First-principles data

* InGaSbP (space group I212121): PBE (remark: doubtful: it includes the strain energy of another functional's geometry) ΔH$_{mix}$ relative to InGaSb$_2$ (P-4m2) and InGaP$_2$ (P-4m2) 29.01 meV/atom
* In2Ga2SbP3 (space group Fmm2): PBE (remark: doubtful: it includes the strain energy of another functional's geometry) ΔH$_{mix}$ relative to InGaSb$_2$ (P-4m2) and InGaP$_2$ (P-4m2) 33.38 meV/atom